r2SCAN predicts that NbTaCa2N4 (#10) has a formation energy from the elements of -1.41 eV atom⁻¹.
r2SCAN+rVV10 gives Li3AgPb2Te4 (P3m1) a formation energy from the elements of -0.71 eV atom⁻¹.